crystal; space group; system; functional; remark; result
Hg5S2SeTe2; R3m; -; PET-OMat-S (machine-learned potential); -; volume 31.6 Å³ per atom
ZnAl2GeN4; Pm; -; r2SCAN meta-GGA; -; formation energy -0.93 eV per atom
Cu2Au2La; I4/mmm; -; HSE06 hybrid DFT; -; calculated band gap 0.00 eV
Rh2LiSi; Fm-3m; -; r2SCAN meta-GGA; -; "lattice constant a 5.743 Å; density 8.444 g/cm³; mean distance to the nearest neighbour 2.487 Å"
MgAg2SiO4; C2/m; -; DFT (PBEsol); without LO-TO splitting; highest zone-center phonon 717 cm⁻¹
CdCuOS; P4/nmm; -1.5% biaxial strain in the (100) plane; r2SCAN+SOC; -; volume 15.9 Å³ per atom
Zn2PdMg; I4/mmm; -; DFT (PBEsol); -; "density of states within about 0.2 eV of the Fermi level 0.223 states/eV per atom; mean Fermi velocity 10.04 10⁵ m/s; shear modulus (Hill average) 42.73 GPa; Young's modulus (Hill average) 113.2 GPa; elastic constant C11 132.4 GPa; elastic constant C12 114.2 GPa"
Cd3TeS2; C2; -; DFT (PBEsol); -; "density 6.052 g/cm³; mean distance to the nearest neighbour 2.580 Å; lattice constant a 20.59 Å; lattice constant b 4.213 Å; lattice constant c 7.121 Å; β of the conventional cell 110.0 °"
GaAlLi2I8; C2; +1.5% uniaxial strain along [001]; r2SCAN meta-GGA; -; "energy relative to the unstrained cell 0.153 meV/atom; uniaxial stress, positive in tension 0.078 GPa"
eta-Sn4Au; Ccce; -0.8% uniaxial strain along [001]; r2SCAN meta-GGA; -; "density of states within about 0.2 eV of the Fermi level 0.406 states/eV per atom; energy relative to the unstrained cell 0.464 meV/atom; uniaxial stress, positive in tension -0.623 GPa"
CMo2; P-3m1; -0.75% biaxial strain in the (10-10) plane; HSE06 hybrid DFT; -; lowest optical phonon at the zone centre (negative if imaginary) 205.0 cm⁻¹
ScHf2N2; Immm; on the lattice of ScTi2N2; DFT (PBEsol); -; phonon-limited resistivity at 300 K 27.2 μΩ cm
ZnCdMgS3; P1; on the lattice of MgCdZnSe3; optB86b-vdW+U; -; calculated smallest direct gap 1.709 eV
GaZnAgSr; R3m; on the lattice of SrPdZnGa; r2SCAN meta-GGA; -; "density of states within about 0.2 eV of the Fermi level 0.444 states/eV per atom; mean Fermi velocity 6.231 10⁵ m/s; Drude plasma energy (mean over directions) 5.145 eV; Drude plasma energy (in the basal plane) 5.952 eV; resistivity times mean free path, ρλ (mean over directions) 14.88 10⁻¹⁶ Ω m²; resistivity times mean free path, ρλ (in the basal plane) 11.40 10⁻¹⁶ Ω m²"
AuCs3C4N4; R3c; -; DFT (PBEsol); -; "mean electronic relative permittivity 2.738; long-wavelength refractive index (mean over directions) 1.655; birefringence (extraordinary less ordinary index) 0.005"
Mo3TiCN; Imm2; -; vdW-DF-cx; -; calculated band gap 0.00 eV